Calculated properties

## strontium lanthanum phosphide Sr3LaP3 in #198
r²SCAN+rVV10 results
electron effective mass mn* (density of states): 1.8 m₀
conduction-band effective DOS at 300 K: 6.3e+19 cm⁻³
spacing of the two lowest CBs: 0.00 eV
mh*: 0.53 m₀
m*_DOS,h: 1.0 m₀
effective DOS Nv (T = 300 K): 2.5e+19 cm⁻³